Calculated properties

Cu at the Σ3(111)[1$\bar{1}$0] symmetric tilt CTB of fcc Ir, on Ir sites, solute coverage 1.3 atoms/nm²
functional: r²SCAN
shortest Cu-Ir contact: 2.72 Å
Bader charge of the Cu solute: 0.39 e
Δδ$_n$ (normal expansion, relative to clean GB): -0.02 Å